PET-MAD-S 1.6 (machine-learned potential) predicts that FrLiHgSe2 (space group I-4m2, no. 119) has a volume of 30.3 Å³/atom. DFT-LDA gives Cd2HgZn3O6 (space group P3m1, no. 156) a volume of 13.5 Å³/atom. Experiment gives unstrained TiO2 (anatase, I41/amd) a refractive index of 2.5. Experiment gives unstrained TiO2 (rutile, P42/mnm) an electronic permittivity of 7.37 (weighted mean over directions). r2SCAN meta-GGA gives baddeleyite TiO2 (+1.5% shear strain between [100] and [010]) a min. optical phonon freq. at Γ (imag. as negative) of 131.8 cm⁻¹, an average ε∞ of 6.890 and a directionally averaged long-wavelength refractive index of 2.625. HSE06+BSE predicts that La2CN2O2 (space group P-3m1) (remark: doubtful) has an electron–hole binding energy of the lowest direct excitonic state of 0.774 eV and an index of refraction at 589 nm (excitons included) of 2.089. r²SCAN+D3(BJ)-ATM predicts that Li5InO4 (space group C2/m, no. 12) has a theoretical energy band gap of 2.34 eV. DFT (PBEsol) gives TaTiRu3 (space group Cmcm, no. 63) a K0 of 253 GPa. PET-OMat-S (machine-learned potential) gives NbAuAl2 (space group P4/mmm, no. 123) an E_f of -0.43 eV atom⁻¹. PET-OMAD-S (machine-learned potential) gives AgPS (space group Pnma, no. 62) (-1.2% biaxial strain in the (001) plane) a volume of 19.9 Å³/atom. HSE06 hybrid DFT predicts that SrRhSb (space group P6_3/mmc, no. 194) (remark: doubtful: it includes the strain energy of another functional's geometry) has an E_f of -0.79 eV atom⁻¹. r2SCAN meta-GGA predicts that Li2Ba2ZrSe3S2 (space group C2/m, no. 12) has a volume of 25.4 Å³/atom. WC predicts that ScInS2 (space group R-3m, no. 166) has a min. optical phonon freq. at Γ (imag. as negative) of 61.62 cm⁻¹. AM05 predicts that IrIn2 (space group P4/mmm) has a C13 of 83.70 GPa, a C33 of 222.8 GPa, a C44 of 34.97 GPa, a Poisson's ratio (Voigt–Reuss–Hill average) of 0.314, an aggregate compressional wave velocity VP of 3.870 km/s and a S-wave velocity of the polycrystalline material of 2.015 km/s.